Simulation summary

C₁₅H₁₄BrNO (P1̄) / r2SCAN+rVV10 / me* (DOS): 5.8 m0 / effective density of states in the conduction band at 300 K: 3.5e+20 per cm³ / energy separation to the next conduction band: 0.11 eV / hole effective mass: 6.1 m0 / mdh*: 5.1 m0 / effective DOS Nv (T = 300 K): 2.9e+20 per cm³
Nd₄Cu(TeO₃)₅Cl₃ (C2) / r2SCAN / me* (DOS): 3.5 m0 / effective density of states in the conduction band at 300 K: 1.7e+20 per cm³ / energy separation to the next conduction band: 0.08 eV / hole effective mass: 20 m0 / mdh*: 11 m0 / effective DOS Nv (T = 300 K): 8.8e+20 per cm³